Simulation summary

[r²SCAN] HfZr2C3 in C2/m: shear modulus G = 179 GPa, Young's modulus (Y) = 428 GPa
[HSE] Li2GeSe3 in Cmc21: calculated direct band gap = 2.88 eV, calculated SOC-corrected band gap = 2.50 eV
[r²SCAN] Co2Ni5Ga4Sb4 in R-3m: formation enthalpy = -0.24 eV atom⁻¹
[r2SCAN+rVV10] Bi2CrO4(SeO4)2 in C2/c: density = 5.39 g/cc, energy above the convex hull of competing phases = 35 meV/atom, E_coh = 4.02 eV atom⁻¹
[r²SCAN] TlLuO2 in R-3m: formation enthalpy = -2.56 eV atom⁻¹
[r²SCAN] FeAl7Nb8O32 in Pm: largest atom-resolved magnetic moment = 3.84 μ_B, volume magnetization μ_0M = 0.00 T, energy by which FM order is favored over the best competing order = -1 meV per magnetic atom
[PET-MAD corrected by r2SCAN, by classical dynamics] CuZrNS in R-3m, element: Cu, temperature: 600, vacancies: 0: log₁₀ D*_Cu (600 K, perfect crystal, value or upper limit) = -7.00 log₁₀ of cm²/s, log σ_ion (or upper bound) for Cu in the ideal lattice from DFT-corrected MLIP MD at T = 600 K = -1.94 S/cm, activation energy of copper self-diffusion in the defect-free crystal from molecular dynamics with a DFT-corrected interatomic potential = 0.58 eV
[r2SCAN+rVV10] Cs2PtTe3 in P21/m: energy above the convex hull of competing phases = 12 meV/atom
[GGA-PBEsol] Ti7N8 in P-43m: compression modulus = 256 GPa
[r²SCAN] Lu8Si4O19(O2) in P1: shear modulus G = 63 GPa, Young's modulus (Y) = 157 GPa
[r2SCANh] Sr16Bi8Sc6InIrO48 in P-1: volume per atom = 13.7 A^3/atom
[r²SCAN] Ca7La16BeSn8O48 in P1: density = 6.14 g/cc, energy above the convex hull of competing phases = 48 meV/atom, E_coh = 6.11 eV atom⁻¹
[r2SCAN+rVV10] BiMgTaO6 in P42nm, (110) face: semi-local DFT ionization potential (IP) = 7.91 eV, semilocal EA = 6.30 eV
[HSE] CsTh2I5 in P-1: calculated direct band gap = 0.64 eV
[r²SCAN] NaHf3N4 in R-3m: total magnetic moment per atom = 0.00 μB/atom
[r²SCAN] B4O3N2 in Cmcm: volume per atom = 9.8 A^3/atom
[r²SCAN] LiBa7Ir8F48 in P1: formation enthalpy = -2.64 eV atom⁻¹
[r²SCAN] Hf2Zn2N in P-1: total magnetic moment per atom = 0.00 μB/atom
[GW (G0W0 from HSE06)] LiSiB in F-43m, start: HSE06: calculated band gap E_g = 0.91 eV
[the study of a defect (r2SCAN+rVV10, against HSE06's band edges, with one trapped carrier's self-interaction removed)] Ge2SiSe4Br4 in P2221, substitutional As impurity at the Se site: E_form (mid-gap Fermi level, growth conditions favoring the defect) = 1.30 eV
[HSE] Ba2SrTeO6 in R-3: calculated band gap E_g = 5.43 eV
[r²SCAN] NbV7S14 in P-3, (12-32) face: surface energy per unit area = 0.42 J m⁻²
[r²SCAN] CaCuI in P-3m1, (0001) surface: vacuum work function = 4.31 eV
[r2SCAN+rVV10] AgIn3As2S2 in P-4m2, (001) face: semilocal EA = 5.13 eV, semi-local DFT ionization potential (IP) = 5.42 eV